diamond cubic elemental silicon, Tiᵢ defect, charge 0, spin 1, about C3v symmetry, nucleus: Si with 4 Si at 2.36 Å, 5.96 Å from the atom with the most spin, mean of 3 alike; r2SCAN on HSE06 geometries (remark: the ground state is unsure; the isotropic part lacks core polarization); isotropic hyperfine constant a(²⁹Si) 4.08 MHz; b(²⁹Si) (A∥ = a + 2b) -0.10 MHz
4H-SiC [P63mc], B on Si's site next to Ge on Si's site, 4H polytype, charge 0, spin 1/2, on the hexagonal site of Si and the hexagonal site of Si, about C1 symmetry, nucleus: Si with 4 C at 1.86 to 1.89 Å, 1.86 Å from the atom with the most spin, the higher in isotropic coupling's size of 2 such; r2SCAN on HSE06 geometries (remark: the isotropic part lacks core polarization); isotropic hyperfine constant a(²⁹Si) 25.9 MHz; b(²⁹Si) (A∥ = a + 2b) 0.62 MHz
β-Si3N4 [P63/m], interstitial Rh, charge +2, spin 1/2, about Ci symmetry, nucleus: Si with 4 N at 1.72 to 1.80 Å, 3.45 Å from the atom with the most spin, mean of 2 alike; HSE (remark: the isotropic part lacks core polarization); isotropic hyperfine constant a(²⁹Si) 1.18 MHz; b(²⁹Si) (A∥ = a + 2b) -0.30 MHz
alpha-quartz silicon(IV) oxide [P3₂21], Ga_Si-Kᵢ, charge +1, spin 1/2, about C1 symmetry, nucleus: Si with 4 O at 1.60 to 1.62 Å, 3.53 Å from the atom with the most spin; DD-PBE0 on HSE06 geometries (remark: HSE06, which gave the structure, may spread the hole too far; the isotropic part lacks core polarization); isotropic hyperfine constant a(²⁹Si) 5.78 MHz; b(²⁹Si) (A∥ = a + 2b) -0.32 MHz